Computed values

1. tetragonal SrPbWMoO8 (No. 82): mBJ calculated energy band gap 3.80 eV
2. Zn3CdBi2P2N8 (P1), on the lattice of Zn3CdIn2P2N8: GGA-PBEsol calculated energy band gap 1.29 eV
3. orthorhombic HgP2 (No. 33): SOGGA calculated energy band gap 1.16 eV
4. cubic Ba2ZrPbO6 (No. 225): GGA-PBEsol calculated energy band gap 2.36 eV
5. rhombohedral Ta2Co3Cu (No. 166), shear strain of +2.25% between the [0001] and [1-100] directions: r²SCAN calculated energy band gap 0.00 eV
6. IrSnSe4 (C2/m), +1.6% biaxial strain in the (100) plane: HSE06+D3(BJ) calculated energy band gap 0.00 eV
7. tetragonal MgBeGe2P4 (No. 82), +1% biaxial strain parallel to (110): MS2 calculated energy band gap 1.59 eV
8. tetragonal ordered Cs1.5K0.5Te (No. 115): PBEsol0 calculated energy band gap 3.01 eV
9. TiSi (P63/mmc): r²SCAN calculated energy band gap 0.00 eV; vs experiment: TiSi (Pnma): band gap 0 eV (metallic, no gap)
10. CdHg2SSe2 (Cmc21): r2SCANh calculated energy band gap 0.63 eV
11. tetragonal Ti5Pd (No. 123): r²SCAN calculated energy band gap 0.00 eV
12. TiS (Pnma), on the lattice of TiSe: HSE calculated energy band gap 0.00 eV